First-principles data

According to RPBE ΔSCF on r2SCAN+rVV10 geometries, a C atom (in C2H5S; bonded to 2 H, C and S) of the adsorbed product of the step EtSH → SEt* + H* (EtSH dissociates at a bond to H) on bare Cu(111) (coverage 1.14 per nm²) (remark: not checked against measurements; the product may have lower forms) has a core-level C 1s binding-energy shift (relative to C bonded to 2 H, C and S in gaseous EtSH, after adding the adsorbate-free surface's work function) of -2.27 eV.

According to r2SCAN with HSE06 band edges, silver at a substitutional site in Si (remark: unreliable, as a larger cell changes the relaxation energy greatly) has an avg. phonon energy (e⁻ capture at q = +1) of 36 meV.

According to r2SCAN + Boltzmann transport with a constant relaxation time, BaGa4 (space group I4/mmm) (r2SCAN structure) (remark: this method missed its lab check on Hall coefficients for a constant mean free path; the mean Hall coefficient's sign depends on the scattering that is assumed) has a weak-field ordinary Hall coefficient at 295 K with the magnetic field along the a axis of 3.45 ×10⁻¹⁰ m³/C, a RH (ordinary, B → 0, B ∥ c, T = 295 K, negative if electron-like) of -0.284 ×10⁻¹⁰ m³/C and an ordinary ⟨RH⟩ (295 K, B → 0, orientation average) of 2.20 ×10⁻¹⁰ m³/C.

At the TASK on r2SCAN geometries level, P-4m2 Si3Ge with 2.5×10²⁰ Bi atoms/cm³ occupying 0.694% of the Si positions (ordered alloy, periodic array of neutral dopants, site beside 2 Si and 2 Ge, at the undoped r2SCAN lattice, site symmetry mm2, no spin-orbit coupling) (remark: not checked against measurements; another form is close in energy, and other methods may prefer it; the sampled k-points may miss some valleys) shows a height of the Fermi level above the conduction band bottom in the undoped crystal with the same free-electron density and a uniform neutralising background of 0.299 eV.

At the DFT (r2SCAN) level, a complex of a hydrogen interstitial and indium-site beryllium in InP (charge 0, C3v symmetry, local vibrational mode: the highest of 7 found about its light atoms, mainly a stretch of P-H) (remark: further local modes may be missing) shows an anharmonic fundamental frequency in the independent-mode approximation of 2222 cm-1, an anharmonic v = 0 → 2 transition wavenumber of 4343 cm-1, an anharmonic fundamental ν01 after H → D isotopic substitution of 1617 cm-1, a frequency ratio r = ω_H/ωD including anharmonicity of 1.374 and a relative anharmonic correction to the harmonic frequency of -4.6 %.

At the DD-PBE0 on HSE06 geometries level, hafnium-site molybdenum in m-HfO2 (charge 0, spin 1, about C1 symmetry, nucleus: O with 1 Mo at 2.13 Å and 3 Hf at 2.14 to 2.25 Å, 2.13 Å from the atom with the most spin) shows an isotropic part of the ¹⁷O hyperfine tensor of -0.25 MHz, a ¹⁷O anisotropic HFCC A_aniso (A∥ = A_iso + 2A_aniso) of -2.39 MHz, an e²qQ/h for ¹⁷O of -2.05 MHz and an integrated spin magnetization in the atom's Voronoi volume of 0.044 electrons.

According to optB88-vdW//rev-vdW-DF2, MoO2Cl2(a) → MoOCl2(a) + O(a) on the Mo(110) facet (remark: the same calculation in rev-vdW-DF2 missed its lab check; the saddle has no imaginary mode on a rigid slab; it probably has a faster way to split; further bonds break past the saddle) has an activation energy from the adsorbed reactant of 0.23 eV and a transition-state energy referenced to the vapour-phase reactant of -4.72 eV.

At the RPBE//rev-vdW-DF2 level, CO adsorbed on N/Ti-terminated TiN(100) (remark: the same calculation in rev-vdW-DF2 missed its lab check on binding energies) shows a harmonic free energy of adsorption at 10 Pa and 200 °C of 0.62 eV, a harmonic free energy of adsorption at 10 Pa and 300 °C of 0.84 eV and a harmonic free energy of adsorption at 10 Pa and 400 °C of 1.06 eV.

According to HSE06 on r2SCAN geometries, an In atom (bonded to 6 O; 3.64 Å from the defect) at interstitial H (charge +1; as a hydroxyl; nearest metals Ga at 2.5 Å, In at 2.7 Å, Ga at 2.9 Å, Ga at 3.2 Å and In at 3.2 Å) in In-Ga-O in the amorphous phase (In:Ga at. ratio 3:1) (remark: such values missed their lab check, which had only other elements; a learned potential made the glass) has a nuclear quadrupole interaction constant C_Q(¹¹⁵In) of 129 MHz.

According to r2SCAN+rVV10, a shorted MIM structure with VN(001) plates and a (001)-oriented P4mm PbTiO3 insulator (17 cation planes thick, ending in TiO2, rock-salt VN strained to fit the film, abrupt single-domain model, at the interface that the polarization points away from) (remark: not checked against measurements; the electrode is strained by up to 5.3%) has a film–electrode spacing, measured from the outermost cations to the first electrode plane of 2.34 Å, a rumpling of the electrode's first atomic plane of 0.11 Å, a σ_Bader (electrode half next to the interface) of 4.01 e/nm², an average net charge on the film's outermost oxygen atoms from Bader analysis of -1.21 e and a z(outermost O) − z(outermost cations) in the film (z pointing outward) of 0.34 Å.

According to ωB97M-V//ωB97X-D3(BJ), gaseous SCl3 (name: sulfur trichloride) has an adiabatic ionization energy of 7.86 eV and an adiabatic electron affinity of 3.92 eV.

At the DD-PBE0 on HSE06 geometries level, P on Si's site next to interstitial H in α-quartz SiO2 (space group P3221) (charge -1, spin 1/2, about C1 symmetry, nucleus: P with 1 H at 1.44 Å and 4 O at 1.67 to 1.77 Å, part of the defect and with the most spin) (remark: this charge is never the stable one) shows an integrated spin magnetization in the atom's Voronoi volume of 0.523 electrons.